In2PtLi (space group Fm-3m, no. 225), r2SCAN-relaxed structure; HSE06 + Boltzmann transport with a constant mean free path (remark: the same calculation in r2SCAN missed its lab check); apparent charge-carrier density from the modulus of the mean Hall constant at 295 K 2.52 ×10²² cm⁻³; Hall-effect mobility at 295 K per nm of carrier mean free path 2.07 cm² V⁻¹ s⁻¹
Rh(111) at a terrace loading of 1.0 Cl/nm², etch step *RhCl2 + *Cl → RhCl3(g) (the Rh is an adatom, and takes Cl from the terrace), in-plane supercell area: 0.99 nm2; RPBE//r2SCAN+rVV10 (remark: not checked against measurements; its electronic state is in doubt; r2SCAN+rVV10's magnetism here may be an artefact; the open-shell product is less sure); ΔE_r for forming the separated products 3.31 eV; ΔE_des of the gaseous product 2.95 eV; ΔE_des of the volatile product from its most stable adsorbed configuration located 3.02 eV
Si-doped stepped Mo(321) (one dopant atom on the Mo site 2.3 Å below the surface); rev-vdW-DF2; vertical position of Si above the clean surface's outermost atoms -2.37 Å; Si off-centering distance 0.06 Å; distance between Si and the closest Mo atom 2.60 Å; Bader charge of the silicon atom -0.27 e; maximum atomic displacement d_max in the host 0.13 Å
an isolated pair of neutral P and Ti atoms, lowest electronic state found, the interaction energy over the bare nuclei's repulsion; scalar-relativistic r2SCAN (remark: not checked against measurements; r2SCAN's free Ti atom has a configuration that isn't the lowest in CCSD(T)); screening function at an interatomic distance of 1.4 Å 0.00296; screening function at an interatomic distance of 1.5 Å 0.00174; screening function at an interatomic distance of 1.6 Å 0.000701; screening function at an interatomic distance of 1.8 Å -0.000620; screening function at an interatomic distance of 2 Å -0.00119
low-density a-InGaZnO4 (ρ = 5.53 g/cm³), Ga atom (neighbours O at 1.82, 1.84, 1.85 and 1.86 Å; nearest metal Zn at 2.72 Å), defect-free, melt-quenched sample 2; LAK ΔSCF on r2SCAN geometries (remark: not checked against measurements; a learned potential made the glass); Ga 2p XPS binding energy shift vs. the mean over Ga atoms in the defect-free film 0.02 eV
Al at the Σ13 (320)[001] symmetric tilt grain boundary in fcc Cu, 1.45 solute atoms per nm²; RPBE (remark: the same calculation in r2SCAN missed its lab check); most negative segregation energy among the sites, from the most stable site in bulk Cu (negative = attractive) -0.12 eV
Ir (space group Fm-3m, no. 225), vacancy-assisted Al migration, substituting for Ir, as a complex with a vacant Ir site; optB86b-vdW on r2SCAN geometries (remark: the same calculation in r2SCAN missed its lab check on differences between solutes); Q with thermal equilibrium vacancies 4.11 eV; E_a for diffusion at constant c_v 2.36 eV
TiAl3 (space group I4/mmm, no. 139), stoichiometric, D0_22 structure; r2SCAN + transition-state theory with r2SCAN vibrations (remark: this method missed its lab check on diffusion in compounds); E_a(Al, ⊥ c, 300 °C) for net transport, non-tracer 3.31 eV; common logarithm of the basal-plane net-transport diffusivity (not the tracer value) of aluminum in cm²/s at 100 °C -45.5; common logarithm of the basal-plane net-transport diffusivity (not the tracer value) of aluminum in cm²/s at 300 °C -29.9; common logarithm of the basal-plane net-transport diffusivity (not the tracer value) of aluminum in cm²/s at 400 °C -25.5; pre-exponential factor of the net-transport (non-tracer) diffusion coefficient of Al in the basal plane 0.2 cm²/s; basal-plane activation volume ΔV* of the net-transport diffusion coefficient of Al (not the tracer coefficient) 0.89 atomic volumes
otherwise hydrogen-terminated Si(001) 2x1 surface whose outermost substrate layer is Ge, reaction SnH2* → Sn* + H2(g) (elimination from an adsorbed fragment; the group's H leaves with one of its own H atoms) bridging neighbouring atoms of two dimers in one row (Ge and Ge), 2.36 nm² simulation cell; HSE06-D3(BJ)//r2SCAN+rVV10 with a ωB97M-V cluster correction (remark: not checked against measurements); ΔE‡ 1.83 eV; barrier for the back reaction of the adsorbed products 1.39 eV
OH-terminated m-HfO2(-111) (terminal OH: 2.3 nm⁻², bridging OH: 2.3 nm⁻²), F atom (bonded to Mo; F-Mo 1.83 Å; one of 2 alike) of intact adsorbed MoF6, adsorbate coverage of 0.76 per nm²; r2SCAN ΔSCF on r2SCAN+rVV10 geometries (remark: not checked against measurements; partly dissociated, with a bond stretched by over 18%); E_B(F 1s) − E_B(F 1s, F bonded to Mo in MoF6 gas) -3.09 eV; F 1s XPS shift due to initial-state effects, relative to Mo-bound F in MoF6 vapor -1.51 eV; electronic relaxation part of the fluorine 1s XPS shift, referenced to F attached to Mo in MoF6 vapour -1.58 eV
free pair of neutral indium and rhenium atoms, lowest potential curve found, separated-atom asymptote set to zero; scalar-relativistic PBE0 (remark: not checked against measurements; lacks spin-orbit coupling, which matters here); potential energy of interaction with the atoms 1.8 Å apart 9.171 eV; potential energy of interaction with the atoms 2 Å apart 2.968 eV; potential energy of interaction with the atoms 2.2 Å apart 0.405 eV; potential energy of interaction with the atoms 2.4 Å apart -0.666 eV
amorphous Ga-Zn mixed oxide with a molar Ga-to-Zn ratio of 2:1, Ga atom (with a share of the trapped electrons; neighbours O at 1.86, 1.91, 2.05 and 2.08 Å; nearest metal Zn at 2.35 Å; 1.82 Å from the defect) at an O vacancy (charge 0; the missing O was bonded to 1 Ga and 2 Zn; nearest metals Zn at 1.3 Å, Ga at 1.8 Å, Zn at 2.8 Å, Ga at 3.0 Å and Zn at 3.1 Å); LAK ΔSCF on r2SCAN geometries (remark: not checked against measurements; a learned potential made the glass; includes a lasting rearrangement of the glass); Ga 2p XPS binding energy shift vs. the mean over Ga atoms in the defect-free film -1.38 eV
anatase cell of 8 TiO2 units in which strontium replaces 1 of the titanium atoms and 1 oxygen atom is missing, most stable configuration found, cell and ions fully relaxed, P1 symmetry, ideal anatase axes (a ≤ b), single-domain response at fixed strain, T = 0 K; r2SCAN+rVV10 with PBEsol's Born charges and ε∞ (remark: this method missed its lab check; the anatase cell is probably only metastable; the anatase cell is partly reconstructed); lowest principal static dielectric constant 16.6; middle eigenvalue of the static dielectric tensor 21.3; largest principal static dielectric constant 30.7
GaPd2Sc (space group Fm-3m, no. 225), r2SCAN-relaxed structure; PBEsol (remark: the lattice has imaginary phonons at 295 K in one or more functionals); ρλ at constant λ 9.56 ×10⁻¹⁶ Ω m²
HfCp2Cl2 adsorbed on bare Ru(0001), adsorbed without dissociation, 0.99/nm²; r2SCAN+rVV10 (remark: at best metastable, as a reacted form is lower in r2SCAN+rVV10); shortest bond length between an Hf atom of the adsorbate and an Ru atom of the surface 2.84 Å; shortest bond length between an Cl atom of the adsorbate and an Ru atom of the surface 2.49 Å; shortest bond length between an C atom of the adsorbate and an Ru atom of the surface 2.47 Å; shortest bond length between an H atom of the adsorbate and an Ru atom of the surface 1.92 Å; largest change in d(Hf–Cl) from the free to the adsorbed molecule 0.320 Å; largest change in d(Hf–C) from the free to the adsorbed molecule 0.095 Å
wurtzite-structure GaN with 50% of its cation sites occupied by Sc, (0001)-oriented film at -1% biaxial strain, single Ga24Sc24N48 special quasirandom structure, lowest unconstrained polarization-switching path found for 48 formula units; r2SCAN+rVV10 (remark: not checked against measurements); activation barrier for ferroelectric switching 74.1 meV per formula unit
In-Ga-Zn oxide (amorphous, 4:2:3 metal atomic ratio), O atom (bonded to 2 In, 1 Ga and 1 Zn; 3.04 Å from the defect) at an O vacancy holding one H (charge +1; as H on metal; the missing O was bonded to 3 In; nearest metals In at 2.0 Å, In at 2.5 Å, Zn at 2.8 Å, In at 2.9 Å and In at 3.3 Å); LAK on r2SCAN geometries (remark: such values missed their lab check; a learned potential made the glass); ¹⁷O quadrupole coupling C_Q (eQV_zz/h) 2.67 MHz
otherwise hydrogen-saturated 2×1 silicon (001) surface, band of the antisymmetric Si-H stretch of SiH3 bonded to Ge (2 modes per cell) at the reacting site after the step SiH3Cl(g) → SiH3* + Cl* (at neighbouring atoms of two dimers in one row (bare Ge and bare Ge)), slab model with a cell area of 2.4 nm²; rev-vdW-DF2 (remark: not checked against measurements; the product may have lower forms); infrared intensity I_⊥ (per cell, field perpendicular to the surface plane) 7.7 km/mol
gaseous RhCp(cod)⁺, doublet, cation of: (1,5-cyclooctadiene)(cyclopentadienyl)rhodium; ωB97X-D3(BJ); zero-point energy 7.368 eV
loss of one I atom from adsorbed CoI2 to the surface, forming CoI* and I*, on Si-terminated CoSi2(111); r2SCAN+rVV10//rev-vdW-DF2 (remark: this method puts whole depositions too far uphill); ΔE of reaction with adsorbates at infinite separation -0.04 eV
O-site vacancy in amorphous quaternary In–Ga–Zn–O, In:Ga:Zn = 2:1:1, 171-atom supercell, sample 3; HISS + transition-state theory with r2SCAN prefactors (remark: a learned potential made the glass; not checked against measurements; the highest saddle's energy is only estimated); activation energy of the defect's diffusivity at charge +2, 100 to 400 °C 1.49 eV; base-10 logarithm of the diffusivity prefactor D_0 in cm²/s in the +2 charge state, 100–400 °C 0.2
amorphous In-Ga oxide (In:Ga = 1:5), O vacancy (charge +1; the missing O was bonded to 1 In and 3 Ga; nearest metals Ga at 1.9 Å, Ga at 2.2 Å, Ga at 2.3 Å, In at 2.5 Å and Ga at 3.4 Å); HSE06 (remark: not checked against measurements; a learned potential made the glass); energy above the average of the two neighbouring charge states (positive values indicate a form that is never stable) 0.96 eV
gaseous Ir(NMe2)2, name: bis(dimethylamido)iridium; PBE0-D3(BJ)//ωB97X-D3(BJ) (remark: not checked against measurements); vertical ionization energy 7.15 eV; vertical EA 0.91 eV; electron affinity E(optimized neutral) − E(optimized anion) 1.00 eV; anion VDE 0.97 eV
amorphous In-Zn mixed oxide with a molar In-to-Zn ratio of 1:1, In atom (neighbours O at 2.06, 2.09, 2.09, 2.15 and 2.20 Å; nearest metal Zn at 3.01 Å; 4.21 Å from the defect) at interstitial H (charge 0; as H on metal; nearest metals Zn at 1.7 Å, In at 2.2 Å, Zn at 2.3 Å, In at 2.6 Å and Zn at 2.9 Å); r2SCAN (remark: a learned potential made the glass; the structure isn't a minimum in HSE06; this method's Ga and In couplings were 30 to 70% too small in two measured radicals; the isotropic part lacks core polarization; this form is never the stable one in HSE06); A_iso(¹¹⁵In) -38.4 MHz; A_min(¹¹⁵In) (hyperfine principal value of smallest magnitude) -33.8 MHz; principal ¹¹⁵In hyperfine coupling constant of intermediate magnitude -39.7 MHz; largest-magnitude principal value of the ¹¹⁵In hyperfine tensor -41.7 MHz
a-SiO2 with 4.1 Si-CH3 groups/nm², etch step (*O)2Si(CH3)2 + HF(g) → (*O)SiF(CH3)2 + *OH (HF breaking the Si-O back bond), Si site with initial bond lengths Si-O 1.64, 1.65 Å and Si-C 1.84, 1.85 Å, breaking the 1.65 Å bond, 1.45 nm² cell; HSE06-D3(BJ)//r2SCAN+rVV10 (remark: not checked against measurements; one patch of a glass that a learned potential made; one site of one small amorphous model); adsorption energy ΔE_ads of the unreacted species (more negative = more strongly bound) -0.40 eV; product energy relative to the separated reactants at the best site found -1.21 eV
In-Ga-Zn oxide (amorphous, 1:3:2 metal atomic ratio), Ga atom (bonded to 4 O at 1.79 to 1.89 Å), defect-free, melt-quenched sample 7; r2SCAN with semicore states (remark: such values missed their lab check; a learned potential made the glass); ⁷¹Ga quadrupole coupling constant (C_Q) -27.2 MHz
ZrN (space group Fm-3m, no. 225), free-standing [110] NW (diameter 0.61 nm), 8 atoms per unit cell, composition Zr4N4; r2SCAN; fraction of bulk bonds broken in the ideal cut (bond cutoff 2.75 Å) 33 %; fraction of atoms with CN < CN_bulk in the ideal bulk-truncated structure 100 %
one Sn atom on free-standing pristine monolayer 1H-WSe2; rev-vdW-DF2 on r2SCAN+rVV10 geometries (remark: not checked against measurements; assumes that the spin changes freely); E_b for penetration through the sheet, from the landing site 4.92 eV
amorphous Si3N4 with 4.3 NH2 and 4.3 NH per nm², O atom (in C6MoO6; bonded to C; 2.2 Å above the adsorbate-free surface's top heavy atom; one of 4 alike) of reacted Mo(CO)6 (turned into C6H2MoNO6 (with NH2 from the slab, on Si)), coverage 0.86 per nm²; r2SCAN on r2SCAN+rVV10 geometries (remark: one small patch, and a learned potential made the glass; the surface is metastable, as it has a lower form; other products may be lower); initial-state Bader charge of O (no core hole) -1.16 e; Q_Bader of O (final state, incl. core-hole charge) -0.69 e; ΔN_Bader of the adsorbate (core-hole state minus ground state, overestimates charge transfer) 0.11; spread of initial-state O 1s binding-energy shifts over like sites (maximum minus minimum) 0.06 eV
SiH4 adsorbed on bare Ni(111), coverage 1.20 per nm², reacted: split into SiH3 (on Ni) and H (on Ni), 1 Si-H bond opened; RPBE; shortest bond length between an Si atom of the adsorbate and an Ni atom of the surface 2.22 Å
solid Hf(C11H19O4)2(OtBu)2 (C11H19O4 has SMILES CC(C)(C)OC(=O)C=C([O-])OC(C)(C)C), molecular lattice, sp. gr. P-1, primitive-cell Z = 4, hypothetical packing borrowed from the Zr congener, ordered version of a disordered structure; PBE0-D4//rev-vdW-DF2 (remark: the same calculation in rev-vdW-DF2 missed its lab check on differences between like compounds); energy of sublimation in the static-lattice approximation 131.3 kJ/mol; ΔH_subl at 298 K (est., static energy less 2RT) 126.4 kJ/mol; van der Waals (D4) contribution to the static-lattice sublimation energy 155.0 kJ/mol
free pair of neutral sulfur and manganese atoms, lowest potential curve found, separated-atom asymptote set to zero; scalar-relativistic PBE0 (remark: not checked against measurements); potential energy of interaction with the atoms 0.5 Å apart 812.7 eV; potential energy of interaction with the atoms 0.6 Å apart 474.8 eV; potential energy of interaction with the atoms 0.7 Å apart 284.7 eV; potential energy of interaction with the atoms 0.8 Å apart 166.0 eV; potential energy of interaction with the atoms 0.9 Å apart 98.76 eV; potential energy of interaction with the atoms 1 Å apart 61.02 eV